[PET-OMAD-S (machine-learned potential)] Ga2Sn2Bi (space group P4/mbm, No. 127): volume per atom = 24.4 Å^3/atom